| Formula | Case | Functional | abs(ν_imag) [1/cm] | sum of Hirshfeld charges on the atoms of the first reactant [e] |
|---|---|---|---|---|
| Ta(NH₂)₂F₃ + NH₃ → Ta(NH₂)₃F₂ + HF protolysis transition state in the gas phase | singlet pathway | ωB97X-D3(BJ) | 93 | -0.06 |